DFT results

[PET-OMAD-S (machine-learned potential)] CuAgGa2Se4 (space group C2): volume = 23 Å³/atom
[SevenNet-0 (machine-learned potential)] Hf6RhGa2 (space group P-62m): volume = 20 Å³/atom